First-principles data

| Formula | Case | Theory | Remark | Migration volume ΔV_m = ∂E_m/∂P [Å3] | Rate of change of the diffusion barrier with equibiaxial tensile strain in the (001) plane [meV/%] | Strain derivative of the migration barrier for uniaxial stress along [100] (tensile strain positive) [meV/%] |
|---|---|---|---|---|---|---|
| MnP-type NiSi | V(Ni)-mediated Al(Ni) diffusion, path: the lowest for long-range travel along one line | RPBE | a rival form or path lies close; not checked against measurements | 7.2 | -136 | -83 |